Computed values

monoclinic MnCd2I5Cl [Cm], uniaxial strain ∥ [100]: +1.5%
functional: DSH
max. atomic spin moment ms: 4.699 Bohr magnetons

tetragonal CuLi2RbS2 [I4/mmm]
functional: mBJ
computed energy gap: 3.55 eV

rhombohedral Cd4SSe2Te [R3m]
functional: PBEsol
remark: without LO-TO splitting
highest phonon wavenumber at q = 0 (without LO–TO splitting): 267 cm-1

CdZn4S3Te2 [R3m], -1.5% biaxial strain in the (11-20) plane
functional: HSE06
remark: without LO-TO splitting
highest phonon wavenumber at q = 0 (without LO–TO splitting): 338 cm-1